Calculated properties

Compound; System; Functional; Remark; Result
interstitial Ru atom in organosilicate glass (SiCOH) with a single methyl group per Si; net charge 0, mean of per-cell minimum-energy sites; r2SCAN; "this method missed its lab check; the glass is a bond-switching model"; distance between Ru and the closest atom 1.55 Å
the gas-phase dissociative electron attachment e⁻ + InCl2(dmp) → InCl2 + dmp⁻; dmp: 3-dimethylaminopropyl; B2GP-PLYP-D3(BJ)//ωB97X-D3(BJ); not checked against measurements; thermodynamic threshold (T = 0 K) 3.67 eV